r2SCAN+D3(BJ) gives tin monophosphide (space group R$\bar{3}$m) a V/N of 26.7 Å^3/atom.
PET-OMAD-S (machine-learned potential) gives the (11-20) surface of YScPd4Sn2 (space group R-3m) (6.9 Å film) an E$_{surf}$ of 1.13 J m⁻².
DFT (PBEsol) gives the (11$\bar{2}$0) ordered InP$_{0.5}$As$_{0.5}$ surface (space group P$\bar{6}$m2) (5.8 Å film) (remark: doubtful) a mean density of states in a window of roughly ±0.2 eV centred on E$_F$ of 0.522 states/eV per atom.
mBJ predicts that a neutral Cl vacancy (next to 5 Li) in Li5CrCl8 (space group Cmmm) (28-atom cell) has a total magnetization of the cell of 5 Bohr magnetons and a maximum site-projected spin moment of 2.333 Bohr magnetons.
DFT (PBEsol) gives the (11-20) surface of Ti2GaC (space group R3m) (6.1 Å film) a WF of 3.08 eV.
HISS gives the (110) NiAl$_5$ surface (space group P4/mmm) (3.9 Å film) (remark: doubtful: it includes the strain energy of another functional's geometry) an E$_{surf}$ of 1.36 J m⁻².
DFT (PBEsol) gives Ca$_2$SiSe$_4$ (space group Cmmm) a shear modulus (VRH average) of 26.08 GPa, a VRH Young's modulus of 65.07 GPa, a VRH Poisson's ratio of 0.247, a polycrystalline P-wave velocity of 4.529 km/s, a S-wave velocity of the polycrystalline material of 2.624 km/s and an elastic Debye temperature θ$_D$ of 290.6 K.
DFT-LDA predicts that CaNi$_4$Si$_6$ (space group I$\bar{4}$2m) has a mean density of states in a window of roughly ±0.4 eV centred on E$_F$ of 0.358 states/eV per atom.